Computed values

Task: estimate the r2SCAN result for BaSr4MoN4 (P4/nbm).
Answer: density 4.13 g/cm³, ΔE vs. competing phases 71 meV per atom, cohesive energy E_c 4.23 eV per atom and D(E_F) 0.27 per eV per atom